Simulation summary

Task: estimate the hybrid DFT (HSE06) result for Si on Hf's site next to interstitial O in HfO2 in Pca21.
Answer: metastable ε(0/1-) − E_v 2.89 eV, metastable E_c − ε(0/1-) 3.20 eV, metastable ε(1-/2-) − E_v 1.77 eV, metastable E_c − ε(1-/2-) 4.31 eV, metastable ε(2-/3-) − E_v 5.66 eV and metastable E_c − ε(2-/3-) 0.42 eV

Task: estimate the hybrid DFT (HSE06) result for C on Al's site next to interstitial H in α-Al2O3 in R-3c (remark: C_Al–H_i(+2) may not be converged).
Answer: metastable ε(2+/1+) − E_v 4.56 eV and metastable E_c − ε(2+/1+) 3.54 eV

Task: estimate the hybrid DFT (HSE06) result for C_O-Ca_Zr in monoclinic O2Zr in P21/c (remark: the host may rearrange around C_O–Ca_Zr(+1)).
Answer: metastable ε(1+/0) − E_v 3.46 eV and metastable E_c − ε(1+/0) 1.74 eV

Q: What does DFT (r2SCAN) give for Sr on Hf's site next to a vacancy of O in HfZrO4 in Pc (an ordered alloy)?
A: The metastable ε(1+/0) − E_v is 0.08 eV, the metastable ε(2-/3-) − E_v is 4.59 eV and the metastable ε(3-/4-) − E_v is 4.51 eV.